Task: estimate the DFT (r2SCAN) result for the (001) face of Pt$_{5}$P$_{2}$ (space group C2/c, no. 15) (t$_{film}$ = 11.0 Å).
Answer: density of states within about 0.2 eV of the Fermi energy 0.448 states/eV per atom

Task: estimate the MACE-MPA-0 (machine-learned potential) result for the (100) surface of Hf4MoGe3 (space group I4/mcm) (10.4 Å film).
Answer: specific surface energy 1.80 J m⁻²

Q: What does HSEsol+SOC give for In$_{2}$Ag$_{4}$Au$_{3}$ (space group C2/m, no. 12)?
A: The density of states within about 0.2 eV of the Fermi energy is 0.267 states/eV per atom.

Q: What does HSEsol give for AgNi$_{8}$Y$_{3}$ (space group Cm, no. 8)?
A: The density of states within about 0.4 eV of the Fermi energy is 0.520 states/eV per atom.

Q: What does DFT (r2SCAN) give for a nanosheet of MoAg$_{2}$Br$_{6}$ (space group R$\bar{3}$, no. 148) (1L)?
A: The density of states within about 0.2 eV of the Fermi energy is 0.689 states/eV per atom, the spin polarization around the Fermi energy is 93.39 % and the maximum atom-resolved spin moment is 1.974 Bohr magnetons.

Task: estimate the r²SCAN+SOC result for the (11$\bar{2}$0) face of VTi$_{2}$WC$_{4}$ (space group R3m, no. 160) (t$_{film}$ = 4.5 Å) (remark: doubtful: it includes the strain energy of another functional's geometry).
Answer: specific surface energy 3.45 J m⁻²

Task: estimate the hybrid DFT (HSE06) result for a neutral O interstitial in Pd9AgBi2 (space group P4/mmm) (24-atom cell, from the pure elements) (remark: doubtful: it includes the strain energy of another functional's geometry).
Answer: E$_{form}$ 1.60 eV

Q: What does SevenNet-0 (machine-learned potential) give for an In$_{Zn}$ center in ZnBa$_{2}$NAs (space group P2$_{1}$/m, no. 11) (1/8 substitution)?
A: The substitutional energy is 0.55 eV.

Task: estimate the HISS+SOC result for the (100) face of NiHfGe$_{2}$ (space group P4/nmm, no. 129) (t$_{film}$ = 7.6 Å).
Answer: density of states within about 0.2 eV of the Fermi energy 0.393 states/eV per atom

Q: What does HSE03 give for a V$_{Si}^{0}$ center in Ba$_{3}$SiO (space group Imma, no. 74) (supercell size: 30 atoms) (remark: doubtful: the moment doesn't fit the electron count, so bands are partly filled on this k-mesh)?
A: The calculated HOMO-LUMO gap is 0.000 eV, the net spin magnetic moment per cell is 1.749 Bohr magnetons and the maximum atom-resolved spin moment is 0.073 Bohr magnetons.

Task: estimate the hybrid DFT (HSE06) result for the (110) surface of YCuP (space group I41md) (5.5 Å film) (remark: doubtful: it includes the strain energy of another functional's geometry).
Answer: specific surface energy 1.31 J m⁻²

Q: What does r²SCAN+D3(BJ) give for In2Se5 (space group C2/m)?
A: The directionally averaged hole effective mass (harmonic mean) is 1.020 m_0.

Q: What does r²SCAN50 give for BeCd$_{4}$MgS$_{3}$Te$_{3}$ (space group Cm, no. 8)?
A: The calculated band gap E$_{g}$ is 4.14 eV.

Q: What does hybrid DFT (HSE06) give for the (001) surface of Pd2B (space group Pnnm) (4.7 Å film) (remark: doubtful: it includes the strain energy of another functional's geometry)?
A: The specific surface energy is 1.99 J m⁻².

Task: estimate the r²SCAN+rVV10 result for the (110) face of Ni$_{2}$PtCo$_{3}$ (space group C2/m, no. 12) (t$_{film}$ = 9.7 Å).
Answer: density of states within about 0.2 eV of the Fermi energy 0.877 states/eV per atom, spin polarization around the Fermi energy -70.78 % and maximum atom-resolved spin moment 2.201 Bohr magnetons

Task: estimate the Stillinger-Weber (force field) result for Zn$_{4}$Se$_{2}$STe (space group I$\bar{4}$2m, no. 121).
Answer: Voigt–Reuss–Hill shear modulus 33.50 GPa, VRH-averaged elastic modulus E 87.62 GPa, c$_{11}$ 109.3 GPa, c$_{12}$ 55.89 GPa, c$_{13}$ 60.21 GPa and c$_{33}$ 113.5 GPa

Task: estimate the SevenNet-0 (machine-learned potential) result for ThKRb$_{3}$Se$_{4}$ (space group P1, no. 1).
Answer: mixing energy relative to K$_{4}$ThSe$_{4}$ and Rb$_{4}$ThSe$_{4}$ in the C2/m structure 2.390 meV/atom

Task: estimate the HSE12s result for the (10$\bar{1}$0) face of Ni$_{3}$Ti$_{3}$Ge$_{2}$Si (space group P$\bar{6}$2m, no. 189) (t$_{film}$ = 5.3 Å).
Answer: density of states within about 0.2 eV of the Fermi energy 0.636 states/eV per atom

Q: What does DFT (PBEsol) give for PtK$_{2}$RbO$_{4}$ (space group I$\bar{4}$m2, no. 119)?
A: The lowest Γ-point phonon frequency excluding acoustic modes (imaginary reported as negative) is 74.72 cm^-1.

Task: estimate the optB88-vdW result for the (11$\bar{2}$0) face of AgPt$_{2}$ (space group P$\bar{3}$m1, no. 164) (t$_{film}$ = 12.4 Å).
Answer: density of states within about 0.2 eV of the Fermi energy 1.142 states/eV per atom

Task: estimate the HSE06+BSE result for a nanosheet of AsSeCl (space group C2/m, no. 12) (1L).
Answer: lowest direct exciton binding energy 0.753 eV and excitation energy of the lowest-lying bright excitonic state 1.429 eV

Task: estimate the PET-OMAD-S (machine-learned potential) result for the (0001) face of Sn$_{2}$AuPd$_{3}$Sb$_{6}$ (space group R$\bar{3}$, no. 148) (t$_{film}$ = 3.8 Å).
Answer: specific surface energy 0.49 J m⁻²

Task: estimate the hybrid DFT (HSE06) result for a neutral P-on-As antisite in InAl3P3As (space group Pmm2) (64-atom cell).
Answer: calculated widest DOS gap near the Fermi level E$_{F}$ 2.077 eV and calculated HOMO-LUMO gap 2.077 eV

Task: estimate the DFT (PBEsol) result for Ba2RhPdGa (space group P4/nmm).
Answer: calculated band gap E$_{g}$ 0.00 eV